| crystal | symmetry | case | method | remark | result |
|---|---|---|---|---|---|
| Al₅IrNiCo₂Ru | No. 38 | - | r²SCAN+rVV10 | - | net spin moment 0.07 μ_B/atom |
| FeInI₃ | No. 12 | - | rev-vdW-DF2 | - | E_form -0.50 eV per atom |
| Al₃Cr₄Hf | No. 123 | - | DFT-PBEsol | - | DOS near E_F (about ±0.2 eV) 0.616 states/eV per atom; spin polarization around the Fermi energy -27.00 %; largest atomic spin magnetic moment 2.495 μ_B; orbital magnetic moment of the most magnetic element -0.030 μ_B; G_VRH 87.42 GPa; isotropic Young's modulus in the Voigt–Reuss–Hill (VRH) scheme 215.7 GPa |
| ordered Zn₀.₇₅Hg₀.₂₅S₀.₇₅Te₀.₁₂₅Se₀.₁₂₅ | No. 44 | (001) biaxial strain, ε = +0.8% | DFT-HSE06 | - | effective mass of electrons 0.15 m_e |
| NbTi₄N₄ | No. 87 | - | DFT (LDA) | - | DOS near E_F (about ±0.2 eV) 0.488 states/eV per atom |
| Ti₄EuBa₃O₁₀ | No. 139 | - | DFT-HSE06 | - | DOS near E_F (about ±0.4 eV) 0.187 states/eV per atom; spin polarization around the Fermi energy 44.02 %; largest atomic spin magnetic moment 6.907 μ_B |
| Zn₂MgRb₂S₄ | No. 12 | - | SevenNet-0 (machine-learned potential) | - | cell volume per atom 24.4 Å³ per atom |
| Sc₄SbTe₃ | No. 25 | - | MACE-MPA-0 (machine-learned potential) | without LO-TO splitting | top zone-centre optical mode 195 1/cm |
| Cd₇STe₆ | No. 119 | - | DFT-r2SCAN | - | volumetric mass density 5.579 g/cm^3; average nearest-neighbor distance ⟨d_NN⟩ 2.784 angstrom; lattice constant a 4.582 angstrom; unit cell dimension c 44.93 angstrom; average nearest-neighbor distance at the 4-coordinate Cd site 2.799 angstrom |
| V2ReS6 | Cm | +0.75% uniaxial strain along [010] | HSE06+D3(BJ) | - | calculated bandgap 0.00 eV |
| Cu₆AgNi | No. 25 | (010) biaxial strain, ε = +2% | DFT (LDA) | - | DOS near E_F (about ±0.2 eV) 0.391 states/eV per atom |
| Ni₄Rh₃PdAs₂P₂ | No. 1 | - | DFT-r2SCAN | - | DOS near E_F (about ±0.4 eV) 0.351 states/eV per atom; energy per atom referenced to the I4mm atomic arrangement -1.750 meV per atom |
| SnCdS | No. 156 | - | DFT-PBEsol | - | DOS near E_F (about ±0.2 eV) 0.329 states/eV per atom; mean Fermi speed 7.872 10⁵ m/s |
| Al₃Pd₂ | No. 194 | under 6 GPa | MS-B86bl | - | cell volume per atom 16.3 Å³ per atom |
| AgMg₂O₆Br | No. 146 | - | DFT-r2SCAN | doubtful: the cell's symmetry or starting geometry may have kept it from a lower structure | optical reflectivity at a wavelength of 589 nm 28.46 %; extinction coefficient k at 589 nm 1.292; 193 nm refractive index 1.320; extinction coefficient k at 193 nm 1.670 |
| IrCaNaH₆ | No. 131 | - | DFT-PBEsol | - | cell volume per atom 10.1 Å³ per atom |
| LaIn₃As₂ | No. 164 | at the lattice parameters of Li₃LaAs₂ | WC | - | optical reflectivity at a wavelength of 589 nm 72.24 %; 589 nm refractive index 2.636; extinction coefficient k at 589 nm 4.977; 193 nm refractive index 0.824; extinction coefficient k at 193 nm 2.264 |
| Ag₃Au₂ | No. 166 | at the lattice parameters of Pt₂Ag₃ | DFT-r2SCAN | - | DOS near E_F (about ±0.2 eV) 0.244 states/eV per atom |
| Au2InAlSSe3 | P1 | - | DFT-HSE06 | - | volumetric mass density 6.364 g/cm^3; average nearest-neighbor distance ⟨d_NN⟩ 2.383 angstrom; lattice constant a 6.407 angstrom; b 6.440 angstrom; unit cell dimension c 6.775 angstrom; average nearest-neighbor distance at the 4-coordinate Au site 2.797 angstrom |
| Cu₂CeSi₂ | No. 139 | - | r²SCAN-L | - | DOS near E_F (about ±0.2 eV) 1.274 states/eV per atom |
| SnAl₃IrY₃Ge | No. 174 | under uniaxial strain of +1.5% in the [112̄0] direction | HISS | - | calculated bandgap 0.00 eV |
| Mg2Cd3Se3Te2 | R3m | -4.5% biaxial strain in the (10-10) plane | DFT-r2SCAN | - | orientationally averaged effective hole mass (harmonic average) 0.327 m_e; E_strain 26.75 meV per atom; average in-plane stress (σ_xx + σ_yy)/2 (tensile > 0) -3.042 GPa |
| BeZnSe2 | Cm | -0.8% uniaxial strain along [010] | DFT-r2SCAN | - | calculated lowest direct band-gap energy E_dir 2.983 eV |
| HfZrTi2Pd4Cu4Ga4 | I-42m | at 5 GPa | DFT-r2SCAN | - | DOS near E_F (about ±0.4 eV) 0.393 states/eV per atom |
| MoLu₂O₆ | No. 121 | - | DFT-PBEsol | - | softest optical mode frequency at q = 0 (negative if unstable) 71.87 1/cm |
| HfZr3S8 | C2/m | +3.6% shear strain between [010] and [100] | r²SCAN+D3(BJ) | - | E_strain 1.380 meV per atom; shear stress 0.539 GPa |
| Al₄GaBP₆ | No. 156 | - | DFT-HSE06 | - | calculated lowest direct band-gap energy E_dir 1.690 eV; orientationally averaged effective hole mass (harmonic average) 0.365 m_e |
| Rb2FeF5 | P4/mmm | -1.5% uniaxial strain along [001] | DFT-HSE06 | - | lattice constant a 6.336 angstrom; unit cell dimension c 3.906 angstrom; volumetric mass density 3.407 g/cm^3; average nearest-neighbor distance ⟨d_NN⟩ 2.190 angstrom; distance from fluorine to the closest atom in its first coordination shell 1.918 angstrom; maximum distance from F to its first-shell neighbors 1.953 angstrom |
| InCs₃F₄ | No. 160 | - | SevenNet-l3i5 (machine-learned potential) | - | G_VRH 6.62 GPa; isotropic Young's modulus in the Voigt–Reuss–Hill (VRH) scheme 16.97 GPa; elastic constant C11 20.88 GPa; elastic constant C12 7.95 GPa; elastic constant C13 8.56 GPa; elastic constant C33 25.06 GPa |
| CdHg₂STe₂ | No. 119 | - | PET-MAD-S 1.6 (machine-learned potential) | without LO-TO splitting | top zone-centre optical mode 208 1/cm |
| Mo3Se4Te2 | P3m1 | at 3 GPa | HSE06+D3(BJ) | - | calculated bandgap 0.94 eV |
| C₂H₉N₄Se₄P | No. 9 | - | PBEsol+D3 | - | orientationally averaged effective hole mass (harmonic average) 3.453 m_e |